Compound; Symmetry; Theory; ρ_calc [g/cm3]; E_hull (compound itself excluded from the hull) [meV atom⁻¹]; Atomisation energy per atom [eV/atom]; Density of states at the Fermi energy [per eV per atom]; lab value
ordered Mg0.75Zn0.25; P6_3/mmc, no. 194; r2SCAN; 2.93; 29; 1.68; 0.30; Mg0.75Zn0.25 (amorphous): density 2.65 g/cm³ (metallic glass)